First-principles data

| Crystal | Case | Functional | Remark | Result |
|---|---|---|---|---|
| regular silicon–nitrogen bond near the interface of nitrided SiO2 on silicon(001) | 1.5 Å into the amorphous SiO2 from interface 1, total charge 0, reaction: Si-N + HCl → Si-Cl + H-N | r2SCAN+rVV10 | one path at one site in one model; may include a change elsewhere in the stack; not checked against measurements | ΔE‡ (forward) 2.81 eV; backward barrier 2.28 eV; reaction energy 0.52 eV |
| near-interface Al-O bond (regular, non-defective) in the Al2O3/In0.5Ga0.5As(001) stack with the As-terminated substrate | 1.0 Å into the amorphous Al2O3 from interface 1, the upper As-terminated (001) face of In0.5Ga0.5As against Al2O3, total charge 0, reaction: Al-O + NH3 → Al-NH2 + H-O | r2SCAN | one path at one site in one model; the bonds that change differ from those named; an end point may not be fully relaxed; not checked against measurements | ΔE‡ (forward) 2.84 eV |
| unsaturated bond on a Ga atom bonded to three N atoms, close to the interface of Si3N4 on the polar faces of Al0.25Ga0.75N | 0.6 Å into the Al0.25Ga0.75N from interface 1, the metal face, (0001), of Al0.25Ga0.75N against Si3N4, total charge 0, reaction: Ga-H → bare Ga + H on a nearby anion | r2SCAN | one path at one site in one model; a route with other bond changes is lower; not checked against measurements | ΔE‡ (forward) 2.54 eV |
| intact Ga–O bond close to the Al2O3/GaN(0001) interface | 0.1 Å into the amorphous Al2O3 from interface 1, the Ga face, (0001), of GaN against Al2O3, total charge 0, reaction: among the atoms of Ga-O + HF, a step that breaks Ga-O, Al-F, O-H and Al-F and forms Ga-F, O-H, O-Al and O-Al | RPBE | one path at one site in one model; a more direct path may be much lower; not checked against measurements | ΔE‡ (forward) 1.90 eV; backward barrier 0.48 eV |
| a Ge dangling bond (backed by two Si and one Ge) near the interface of SiO2 on relaxed Si0.5Ge0.5(001) | 0.9 Å into the Si0.5Ge0.5 from interface 1, total charge 0, reaction: Ge-H + HF → Ge-F + H2 | r2SCAN | one path at one site in one model; not checked against measurements | ΔE‡ (forward) 1.80 eV; backward barrier 0.92 eV; reaction energy 0.88 eV |
| vacant O site near the junction of GeO2 with the (001) surface of Ge | 5.1 Å into the amorphous GeO2 from interface 2, total charge 0, reaction: Ge-Ge + HF → Ge-F + H-Ge | RPBE | one path at one site in one model; may include a change elsewhere in the stack; not checked against measurements | ΔE‡ (forward) 1.15 eV; backward barrier 1.64 eV; reaction energy -0.49 eV |
| dangling bond on a germanium atom with two Ge and one O nearest neighbors, in the vicinity of the Al2O3/Ge(001) interface | 0.3 Å into the Ge from interface 2, the lower (001) face of Ge against Al2O3, total charge 0, reaction: Ge-H + H2O → Ge-OH + H2 | HISS | one path at one site in one model; not checked against measurements | ΔE‡ (forward) 1.94 eV; backward barrier 0.96 eV; reaction energy 0.99 eV |
| a Si dangling bond (backed by three Si) near the interface of HfSiO4 on Si(001) | 0.5 Å into the Si from interface 2, the lower (001) face of Si against HfSiO4, total charge 0, reaction: Si-H + H2O → Si-OH + H2 | RPBE | one path at one site in one model; not checked against measurements | ΔE‡ (forward) 1.16 eV; backward barrier 1.68 eV; reaction energy -0.52 eV |
| SiO2/Si0.75Ge0.25(001) strained to Si | Si dangling bond (backed by two Si and one Ge, a centre of the Pb family) near the interface, 0.9 Å into the Si0.75Ge0.25 from interface 1, total charge +1, reaction: Si-H → H in one of that atom's back bonds | r2SCAN | one path at one site in one model; a carrier stays in the bands, so the reacting atoms have another charge; the same calculation in HSE06 missed its lab check | ΔE‡ (forward) 1.64 eV; backward barrier 0.04 eV; reaction energy 1.59 eV |
| near-interface Al-Sn bond in amorphous Al2O3/SnO(001) | 0.7 Å into the SnO from interface 1, total charge 0, reaction: Al-Sn + HF → Al-F + H-Sn | HISS | one path at one site in one model; may include a change elsewhere in the stack; more than one step, with one saddle converged; not checked against measurements | ΔE‡ (forward) 1.81 eV |
| near-interface Si-O bond (regular, non-defective) in SiO2 on polar-face 4H-SiC, structural model 4 | 1.4 Å into the amorphous SiO2 from interface 1, the Si face, (0001), of 4H-SiC against SiO2, total charge 0, reaction: Si-O + H2 → Si-H + H-O | HISS | one path at one site in one model; not checked against measurements | ΔE‡ (forward) 2.46 eV; backward barrier 1.04 eV; reaction energy 1.41 eV |
| N dangling bond (backed by three Ga) near the interface of Al₂SiO₅ on GaN(0001) | 1.0 Å into the GaN from interface 2, the N face, (000-1), of GaN against Al2SiO5, total charge 0, reaction: N-H → bare N + H on a nearby anion | HISS | one path at one site in one model; not checked against measurements | ΔE‡ (forward) 1.93 eV |
| an In dangling bond (backed by two P and one O) near the interface of Al2O3 on In-terminated InP(001) | 0.5 Å into the InP from interface 1, the upper cation-terminated (001) face of InP against Al2O3, total charge 0, reaction: In-H → bare In + H on a nearby anion | HSE06 | one path at one site in one model; not checked against measurements | ΔE‡ (forward) 0.98 eV; backward barrier 0.52 eV; reaction energy 0.47 eV |
| As dangling bond backed by two Ga and one As, near the Al2O3/As-terminated GaAs(001) interface | 1.6 Å into the GaAs from interface 2, the lower As-terminated (001) face of GaAs against Al2O3, total charge 0, reaction: As• + NH3 → As-NH2 + H | HSE06 | one path at one site in one model; the released atom ends up bonded, not free; an end point may not be fully relaxed; more than one step, with one saddle converged; the path dips below its start; the reactants have a lower arrangement; not checked against measurements | ΔE‡ (forward) 0.52 eV |
| near-interface Ge dangling-bond defect backed by one Ge and two Si at SiO2 on relaxed Si0.25Ge0.75(001) | 0.9 Å into the Si0.25Ge0.75 from interface 1, total charge -1, reaction: Ge-H + H in a bond of the channel → bare Ge + H2 | HISS | one path at one site in one model; the bonds that change differ from those named; the same calculation in HSE06 missed its lab check | ΔE‡ (forward) 0.58 eV; backward barrier 0.92 eV; reaction energy -0.34 eV |
| an O vacancy near the interface of HfO2 on Si(001) | 6.5 Å into the amorphous HfO2 from interface 1, the upper (001) face of Si against HfO2, total charge 0, reaction: the O vacancy + H2 → 2 H on its cations | r2SCAN | one path at one site in one model; the start was held apart, and is no minimum; the H2 is bound to the site; a doubtful saddle; no saddle lies above both ends; not checked against measurements | ΔE‡ (forward) 0.00 eV |